Simulation summary

| Crystal | Space group | Case | Theory | Remark | Result |
|---|---|---|---|---|---|
| In1 Ir1 O8 Sc2 | Cmmm, orthorhombic | neutral missing oxygen atom (VO) (next to 1 Ir), 24-atom cell, chemical potentials of the pure elements | GGA-PBEsol | - | defect formation energy 2.1 eV |
| Ca3 O16 S2 Te3 Zr3 | P1, triclinic | widely separated impurity pair | rev-vdW-DF2 | - | computed widest gap near the Fermi level 1.776 eV; computed gap between filled and empty levels 1.776 eV |
| V3Ir5 | Amm2 | - | optB88-vdW | - | density of states within about 0.4 eV of the Fermi level 0.872 states/eV per atom |
| Ag1 B1 O2 | C2/c, monoclinic | (0 0 1) surface, film 9.5 angstroms in thickness | MACE-MPA-0 (machine-learned potential) | - | surface energy 0.5 J/m2 |
| Ni1 Pt2 Ru3 | P3m1, trigonal | - | SevenNet-l3i5 (machine-learned potential) | - | energy of formation 0.1 eV/atom |
| Au3Cu | Pm-3m | V substituting for Au, 1 in 24 | HSE | - | substitution energy -0.3 eV |
| Ga1 Rh1 Sb1 | F-43m, cubic | - | PET-OMat-S (machine-learned potential) | - | bulk modulus 104 GPa |
| Mo4 S1 Se1 Te6 | P1, triclinic | substitutional scandium impurity at the molybdenum site (ScMo) (site 2 of 4), 1 out of 16 | r²SCAN+rVV10 | - | substitution energy -1.7 eV |
| SrYO2I | I4mm | - | HSE | - | volume 23 Å³/atom |
| Au6 Sn1 Zn8 | R-3, rhombohedral | neutral missing zinc atom (VZn) (11-fold site), 30-atom cell, chemical potentials of the pure elements | HSE | doubtful: it includes the strain energy of another functional's geometry | defect formation energy 0.8 eV |
| Li4Cd4TiAg | P4/m | - | PBEsol+DMFT | - | largest lasting moment of a d shell in the paramagnet 1.406 μB; largest instantaneous moment of a d shell 2.191 μB; mass enhancement of the quasiparticles 1.882 |
| perovskite KFeF3 | - | substitutional oxygen impurity at the fluorine site (OF), O doping level: 4.17% | r²SCAN | - | lattice constant a 4.095 Å; mean distance from the doped site to its 2 nearest neighbours 1.879 Å; change in volume per atom 0.404 % |